DFT results

Compound	Space group	Functional	Energy of formation [eV/atom]
EuI2F	P63/mmc	r²SCAN+rVV10	-2.31
LaIn	P4/mmm	r2SCAN	-0.64